We ran r²SCAN on an In atom (bonded to 6 O; 3.30 Å from the defect) at interstitial H (charge +1; as a hydroxyl; nearest metals In at 2.6 Å, In at 2.6 Å, Zn at 2.8 Å, Ga at 3.0 Å and Ga at 3.0 Å) in underdense amorphous InGaZnO₄ of density 5.53 g/cm³ (remark: such values missed their lab check, which had only other elements; a learned potential made the glass) and found that its quadrupole coupling constant C_Q of ¹¹⁵In is -218 MHz and its η (EFG) is 0.40.